First-principles data

formula	space group	theory	result
monoclinic LiFeBO3	-	r2SCAN+U	density 3.43 g/cm³; energy relative to competing phases 3 meV/atom
tetragonal SrNi2Sn2 intermetallic	I4/mmm, No. 139	r2SCAN meta-GGA	magnetization M 0.00 μ_B/atom